Computed values

1. reaction HI* → H* + I* on Ir(111) precovered with 1.9 (Cp) per nm², in-plane cell area 1.61 nm²: RPBE//rev-vdW-DF2 (remark: the layer rearranges into a lower form than its reference; the layer has a lower arrangement that the search missed; counts from the reactant's rearranged layer; the top may be too high, as its layer is in a higher form than the reactant's; the saddle is mainly another motion than the bond's breaking) activation barrier from the adsorbed reactant 0.31 eV
2. dissociation of cyclo[CH(O)CH<sub>2</sub>CH<sub>2</sub>CHCHCH<sub>2</sub>CH<sub>2</sub>CH]* into COD* and O* on the Rh(100) surface, cod: 1,5-cyclooctadiene: r2SCAN+rVV10//rev-vdW-DF2 (remark: the same calculation in rev-vdW-DF2 missed its lab check) activation barrier from the adsorbed reactant 1.00 eV
3. reaction SiH3CH3* → CH3* + SiH3* on Si-terminated CoSi2(111) precovered with 4.0 (Cp) per nm², in-plane cell area 1.49 nm²: r2SCAN+rVV10//rev-vdW-DF2 (remark: the same calculation in rev-vdW-DF2 missed its lab check on clean surfaces' barriers; the layer has a lower arrangement that the search missed; the barrier may be too high, as the path starts above the reactants' lowest state; a structure isn't fully relaxed; the barrier may be too low, as DFT didn't follow the whole path) activation barrier from the adsorbed reactant 2.69 eV, energy of the transition state relative to the gas-phase reactant 2.34 eV
4. the reaction NiCl* → Ni* + Cl* on Si-terminated NiSi2(111) precovered with 15.6 Ni per nm², 1.15 nm² cell: RPBE//rev-vdW-DF2 (remark: the saddle has no imaginary mode on a rigid slab) activation barrier from the adsorbed reactant 0.77 eV, reverse activation barrier from the separately adsorbed products 0.09 eV
5. the reaction Ru(acac)2(CO)2* → Ru(acac)(CO)2* + acac* on Ru(0001) precovered with 12.6 Si per nm², 1.59 nm² cell, acac: acetylacetonate: optB88-vdW//rev-vdW-DF2 (remark: the same calculation in rev-vdW-DF2 missed its lab check on clean surfaces' barriers; the surface itself rearranges; an adsorbed state may be short-lived; the layer has a lower arrangement that the search missed; the search may have missed a lower arrangement of the layer; the path may rise further; only an estimate, as no saddle converged) activation barrier from the adsorbed reactant 0.85 eV
6. reaction Ti(C6H6)2* → Ti(cyclo[CCHCHCHCHCH])(C6H6)* + H* on Si-terminated C54-TiSi2(111) precovered with 5.5 I per nm², in-plane cell area 1.82 nm²: rev-vdW-DF2 (remark: this method missed its lab check on clean surfaces' barriers; the barrier may be too low, as DFT didn't follow the whole path) activation barrier from the adsorbed reactant 0.88 eV
7. reaction NiCp2* → Ni(Cp)* + (Cp)* on Ni/Si-terminated NiSi(111) precovered with 1.3 (Cp) per nm², in-plane cell area 1.54 nm²: r2SCAN+rVV10//rev-vdW-DF2 (remark: the same calculation in rev-vdW-DF2 missed its lab check on clean surfaces' barriers; the saddle is mainly another motion than the bond's breaking) activation barrier from the adsorbed reactant 1.11 eV
8. elementary step Co(CH<sub>2</sub>CCH<sub>2</sub>)(CO)* + * → Co(CO)* + CH<sub>2</sub>CCH<sub>2</sub>* on Co(0001): rev-vdW-DF2 (remark: this method missed its lab check; the saddle has no imaginary mode on a rigid slab) activation barrier from the adsorbed reactant 0.70 eV